DFT results

[HSE06] Y2InSn2 (P4/mbm), neutral Sn vacancy, 30-atom cell: density of states within about 0.4 eV of the Fermi energy = 0.413 states/eV per atom